## Ca2PdSi in P21/m
r²SCAN results
shear modulus: 20 GPa
Young's modulus: 52 GPa